First-principles data

| Formula | Space group | measured | Theory | Result |
|---|---|---|---|---|
| Ti-Ni-Al compound Ti3Ni4Al | P4/mmm, No. 123 | - | GGA-PBE | volume 13.3 Å³/atom |
| tolbachite (cupric chloride) | C2/m, No. 12 | density = 3.44 g/cm³ | r2SCAN+D4 | density 3.44 g/cm³; energy above competing phases -154 meV/atom |
| LiMg2InTe4 | I-4 | - | r2SCAN+rVV10 | energy of formation -0.88 eV/atom |
| LaRhH6 (lanthanum rhodium hydride) | R-3m, No. 166 | - | HSE06 hybrid DFT | computed band gap 2.68 eV |